Calculated properties

Formula  System  Theory  Remark  Estimated outward translational kinetic energy of emitted SiF3 far from the surface, given a recoil of 23.74 eV [eV]  Estimated outward translational kinetic energy of emitted SiF3 far from the surface, given a recoil of 24.99 eV [eV]
reconstructed OH-terminated amorphous SiO2 after addition of HF at 5.5 per nm²  recoil ejection of SiF3 from the surface, surface-normal impulse toward the vacuum on all of SiF3, linked to the slab by 2 Si–O bonds, its Si located 1.77 Å below the uppermost atom, 1.45 nm² cell at 0 K  r²SCAN molecular dynamics  not checked against measurements; a learned potential made the glass  4.34  6.62